Formula	Symmetry	System	Theory	Density of states within about 0.2 eV of the Fermi level [states/eV per atom]	Mean Fermi velocity [10⁵ m/s]	Energy relative to the unstrained cell [meV/atom]	Mean in-plane stress, positive in tension [GPa]
rock-salt ScSe	#225	ε_biax = +1.5% in the (110) plane, all other strains zero	r²SCAN-L	0.677	5.958	5.207	2.836